Computed values

hydroxylated (-111) surface of monoclinic ZrO2 with 4.5 bridging OH groups per nm², surface Zr atom (bonded to 7 O, and to O of the adsorbate; 1.2 Å below the adsorbate-free surface's top heavy atom) beside intact adsorbed CoCp(CO)2, θ = 0.75 nm⁻²; PBEsol ΔSCF on r2SCAN+rVV10 geometries (remark: its lab check passed, but had no case like this; less sure, as electrons probably drifted into a level that the hole pulls down; less sure for a transition metal in a compound); zirconium 3d5/2 core-electron binding energy shift (ΔCEBE) from the same level in the substrate 0.46 eV